DFT results

formula, symmetry, functional, result
iron phosphide (FeP3), P-1, r²SCAN shifted to the HSE06 gap, refractive index at long wavelengths 3.73; electronic permittivity 13.9; refractive index at 589 nm 4.30; birefringence at long wavelengths 0.125; birefringence at 589 nm 0.296; onset of direct absorption at 1 per μm 2.17 eV
intermetallic ScPdPtZn, I-4m2, r²SCAN, shear modulus 56.7 GPa; Young's modulus 152 GPa; Poisson ratio 0.34; density 10.9 g/cm³; hydrostatic bulk modulus 156 GPa; universal anisotropy index 1.1